Within PET-OMAD-S (machine-learned potential), monoclinic ordered Zn0.5Hg0.5S0.5Se0.5 in P2/m is found to have a K_0 of 83 GPa.

hexagonal AlFe3Ge2 in P6/mmm was studied in PET-OMat-S (machine-learned potential), where its K_0 equals 137 GPa.

tetragonal FeNi2Pd4Co in P4mm was studied in EAM (force field), where its K_0 equals 169 GPa.

Ca2Pt2GaSn3 in Cm was studied in PET-OMAD-S (machine-learned potential), where its K_0 equals 71 GPa.

Within LDA, tetragonal SnS3 in P4/nmm is found to have a K_0 of 65 GPa.

Within Stillinger-Weber (force field), Cd2ZnTe3 in P3m1 is found to have a K_0 of 47 GPa.

monoclinic Ga2InNSb2 in Cm was studied in PET-OMat-S (machine-learned potential), where its K_0 equals 55 GPa.

cubic FeSrBa2O6 in Fm-3m was studied in PET-OMat-S (machine-learned potential), where its K_0 equals 98 GPa.

Within BLYP, vacancy-ordered double perovskite cesium hexachlorostannate is found to have a K_0 of 7 GPa.

tetragonal Ni2PtMnW2 in P4mm was studied in PBEsol (remark: not the ground state), where its K_0 equals 261 GPa.

monoclinic Al6GaNAs6 in Cm was studied in MACE-MPA-0 (machine-learned potential), where its K_0 equals 76 GPa.

Within SevenNet-l3i5 (machine-learned potential), trigonal ordered MnS0.75Se0.25 in P3m1 is found to have a K_0 of 66 GPa.

cubic Zn4RuY in F-43m was studied in PET-OMAD-S (machine-learned potential), where its K_0 equals 120 GPa.

Within MACE-MPA-0 (machine-learned potential), wolframite-type scandium niobate is found to have a K_0 of 156 GPa.

YTiTaO6 in P-31c was studied in PBEsol, where its K_0 equals 165 GPa.

monoclinic HgAg2SiS3Se in Cm was studied in MACE-MPA-0 (machine-learned potential), where its K_0 equals 47 GPa.